Simulation summary

r2SCAN meta-GGA run on low-density amorphous InGaZnO4 (4.75 g/cm³), Ga atom (bonded to 4 O; 2.83 Å from the defect) at interstitial H (charge -1; as a hydroxyl; nearest metals In at 2.7 Å, In at 2.8 Å, In at 2.8 Å, Ga at 2.8 Å and Ga at 2.9 Å) (remark: not checked against measurements; a learned potential made the glass; it may ionize in a larger cell; metals trap two of the electrons, and in HSE06 such forms are almost never as stable as charge +1; includes a lasting rearrangement of the glass; without the cell's charged background, about 0.2 eV higher per unit of positive charge; with the core hole its sign may differ) finished: Ga 1s binding energy shift in the initial-state approximation, relative to the Ga mean in the pristine film = -0.24 eV, defect-induced initial-state shift in the Ga 1s binding energy of the same atom = -0.11 eV